Simulation summary

BaCa2O3 (Immm), on the lattice of BaSr2O3
functional: Hartree-Fock+SOC
lowest optical phonon at the zone centre (negative if imaginary): -138.7 cm⁻¹

Hf2NbRu2Cu (#99)
functional: r2SCAN
resistivity from phonons at 300 K (in the basal plane): 26.56 μΩ cm
resistivity from phonons at 300 K (along c): 52.10 μΩ cm
electron-phonon coupling constant λ: 0.278
electrons' mean free path at 300 K: 14.93 nm

NbMo3 (Fm-3m)
functional: HSE06
remark: without LO-TO splitting
highest zone-center phonon: 261 cm⁻¹

Mg2GeO4 (Fd-3m), -2% biaxial strain in the (001) plane
functional: HSE06
calculated band gap: 5.42 eV
expt.: Mg2GeO4 (spinel, Fd-3m): optical gap = 5.1 eV (film, spectroscopic ellipsometry)

MnCo (#221), (110)-plane biaxial strain: +3.6%
functional: MACE-MPA-0 (machine-learned potential)
remark: without LO-TO splitting
highest zone-center phonon: 219 cm⁻¹

CsIrTe2 (P-3m1)
functional: PBEsol
formation energy: -0.51 eV per atom

ZrTi2Se6 (#148)
functional: rVV10
lowest optical phonon at the zone centre (negative if imaginary): 70.27 cm⁻¹

LiNbOsSi (#216)
functional: PBEsol
longitudinal speed of sound in a polycrystal: 5.914 km/s
transverse speed of sound in a polycrystal: 3.198 km/s
elastic Debye temperature: 445.1 K

TiV2Au (F-43m), on the lattice of TiV2Ir
functional: r2SCAN
phonon-limited resistivity at 300 K: 42.4 μΩ cm

TiWSi2O8 (#44)
functional: r²SCAN+rVV10
volume: 9.3 Å³ per atom

ordered PbSe0.8Te0.2 (#166), (0001)-plane biaxial strain: +2%
functional: r²SCAN+rVV10
energy relative to the unstrained cell: 5.091 meV/atom
mean in-plane stress, positive in tension: 1.356 GPa

LiZnPO4 (#82)
functional: r2SCAN
density: 3.372 g/cm³
mean distance to the nearest neighbour: 1.664 Å
lattice constant a: 4.716 Å
lattice constant c: 7.408 Å
mean distance from the O site to its first shell of neighbours: 1.540 Å

BaRu2S4O2 (C2)
functional: MACE-MPA-0 (machine-learned potential)
remark: doubtful: it relaxed to a cell whose proportions differ from the given one's by over 8%
bulk modulus: 32 GPa

Ga3BN2P2 (#115), in the Al3BN2P2 lattice
functional: r2SCAN
mean distance to the nearest neighbour: 1.964 Å
mean distance from the Ga site to its first shell of neighbours: 1.960 Å

BaCa2Si6 (#148)
functional: HSE06
remark: doubtful: it includes the strain energy of another functional's geometry
energy of mixing from BaSi2 and CaSi2 in the P-3m1 structure: 10.47 meV/atom

BaMgPH (#186), -3% biaxial strain parallel to (0001), zero out-of-plane strain
functional: PBEsol+D3(BJ)+SOC
remark: without LO-TO splitting
highest zone-center phonon: 1205 cm⁻¹